* tetragonal gadolinium orthoniobate(001) slab (space group I41/a), 11.0 Å thick film: GGA-PBEsol IP 7.13 eV
* Ag2ZnSiO4 (space group I-4), (100) surface, 12.4 Å film: MS0 IP 6.32 eV
* Al5As3Sb2 (space group R3m), (11-20) surface, 4.1 Å film: HSE IP 5.89 eV
* In4GaP4As (space group I-4m2), (100) surface, 8.2 Å film: vdW-DF2 IP 5.35 eV
* monoclinic Hf3SnS8 (space group P2/m), two-dimensional crystal, layer count 1: LDA IP 6.78 eV
* gamma-TeO2 (space group P212121), (100) surface, 10.7 Å film: r2SCAN+D4 IP 6.86 eV
* CaPb2O2Cl2, Sn-for-Pb substitution in a sheet, 1 out of 10: HSEsol (remark: doubtful) IP 6.49 eV
* monoclinic AgPbAsS3(001) slab (space group P21/c), 10.8 Å thick film: vdW-DF-C09 IP 5.35 eV
* monoclinic Be2HgZnSe4(010) slab (space group Cm), 5.8 Å thick film: PBEsol+D3(BJ) IP 5.76 eV
* orthorhombic bismuth oxysulphide(001) slab (space group Pnnm), 5.7 Å thick film: HISS IP 5.73 eV
* triclinic C3NH5Br (space group P-1), two-dimensional crystal, 2-layer: HSE06+D3 IP 7.54 eV
* orthorhombic CuPS(010) slab (space group Pnma), 7.1 Å thick film: r²SCAN IP 5.34 eV
* ZrP2O6F2, H substituting for F in a sheet, 1 in 6: HISS (remark: doubtful) IP 9.42 eV
* triclinic Re2SSeTe2 (space group P-1), two-dimensional crystal, 2-layer: r2SCAN+D3(BJ) IP 5.10 eV
* monoclinic Cs3BAs2(110) slab (space group C2/c), 6.7 Å thick film: LDA IP 2.41 eV
* orthorhombic ordered Cd0.8Zn0.2S(100) slab (space group Imm2), 8.1 Å thick film: SG4 IP 5.86 eV